First-principles data

[r²SCAN+rVV10] C4H18N2O9P2 (P-1): occupation n_2p per O atom = 5.0, barycentre of the filled part of the O 2p band referenced to the valence band edge E_v = -2.85 eV, occupation n_2p per N atom = 3.9, barycentre of the filled part of the N 2p band referenced to the valence band edge E_v = -6.39 eV